First-principles data

crystal	symmetry	system	functional	ΔE_sub [eV]
Al6Ge5	R-3c	Pb substituting for Ge (6-fold site), 1 in 20	PET-OMat-S (machine-learned potential)	0.95
Nb4AlC2P	P-6m2	Si_Al, 1 in 4	r2SCAN	0.13